LuCuSi (P63/mmc), r2SCAN structure by r2SCAN + Boltzmann transport with a constant mean free path (remark: this method missed its lab check; the mean Hall coefficient's sign depends on the scattering that is assumed; the bands' parts of the mean Hall coefficient nearly cancel, so unequal scattering could change even its sign) -> low-field ordinary Hall constant at 295 K for a field applied along the a direction (positive if hole-like) -1.28 ×10⁻¹⁰ m³/C, low-field ordinary Hall coeff. (295 K, B ∥ c, n-type negative) -5.13 ×10⁻¹⁰ m³/C, ordinary RH at 295 K (low-field limit, directional average, negative if electron-like) -2.56 ×10⁻¹⁰ m³/C
decomposition of surface-bound CH₃C(C)CCH₃ to CH₃C(C)CCH₂* and H* on Ru/Si-terminated CsCl-type RuSi (110) by r2SCAN+rVV10//rev-vdW-DF2 (remark: the same calculation in rev-vdW-DF2 missed its lab check) -> activation energy (Ea) relative to the adsorbed reactant state 0.63 eV
amorphous InGaZnO_x (In/Ga/Zn molar ratio 1/1/2), O atom (neighbours Zn at 1.92 Å (which has 4 O), Zn at 2.01 Å (3 O), Zn at 2.07 Å (4 O), Zn at 2.14 Å (4 O); 2.5 Å from the defect) at an O vacancy holding one H (charge +1; as H on metal; the missing O was bonded to 1 In and 3 Zn; nearest metals Zn at 1.8 Å, In at 2.1 Å, Zn at 2.3 Å, Zn at 2.5 Å and Zn at 3.6 Å) by LAK ΔSCF on r2SCAN geometries (remark: not checked against measurements; a learned potential made the glass; without the cell's charged background, about 0.2 eV higher per unit of positive charge) -> O 1s BE shift vs. mean O BE of the defect-free film 0.56 eV
amorphous InGaZnO4 (cooled at 3 K/ps), O atom (bonded to 2 In and 1 Ga; 2.64 Å from the defect) at interstitial H (charge -1; as H on metal; nearest metals In at 1.9 Å, In at 2.0 Å, Ga at 2.7 Å, Ga at 2.8 Å and Zn at 3.0 Å) by HSE06 on r2SCAN geometries (remark: such values missed their lab check; a learned potential made the glass; usually not the lowest form at this charge) -> ¹⁷O quadrupolar coupling constant C_Q 5.11 MHz